First-principles data

hexagonal BP (space group P-6m2) | GFN1-xTB (tight binding) | shear modulus (Hill average): 37.37 GPa | Young's modulus (Hill average): 96.25 GPa | energy relative to the P63/mmc structure: 1.53 meV/atom | Poisson's ratio (Hill average): 0.288 [lab value: BP (F-43m): shear modulus 136 GPa, Young's modulus 324 GPa, Poisson's ratio 0.19]
rhombohedral Sn2ZrTiO6 (space group R3m) | LAK (remark: doubtful) | mean electron effective mass: 1.47 electron masses